Simulation summary

Formula; Case; Functional; Remark; a-axis lattice parameter [Å]; b-axis length [Å]; Cell length c [Å]
polar orthorhombic ZrO₂ (space group 29) with cation-site Ga at 6.25% and compensating O vacancies on 1.56% of the O sublattice; (001) film, εxx = εyy = -2%, single SQS cell (Zr₃₀Ga₂O₆₃); r2SCAN; not checked against measurements; 5.175; 4.960; 5.153